Task: estimate the r2SCAN meta-GGA result for an ordered alloy with Ge on 1 of 8 Ga sites in GaAs (space group F-43m) (neutral Ga7GeAs8 cell of symmetry F-43m, in tension along [111], other stresses relaxed).
Answer: length of the most stretched Ga–As bond at 0% tensile strain 2.468 Å, length of the most stretched Ga–As bond at 1% tensile strain 2.482 Å, length of the most stretched Ga–As bond at 2.5% tensile strain 2.506 Å, length of the most stretched Ga–As bond at 5% tensile strain 2.551 Å, length of the most stretched Ga–As bond at 7.5% tensile strain 2.604 Å and length of the most stretched Ga–As bond at 10% tensile strain 2.669 Å